First-principles data

rhombohedral ZnHg$_{3}$Se$_{4}$ (R3m, #160), (11-20) in-plane biaxial strain of +2% by r2SCAN meta-GGA => lowest zone-centre optic mode frequency (negative when imaginary) 19.41 cm^-1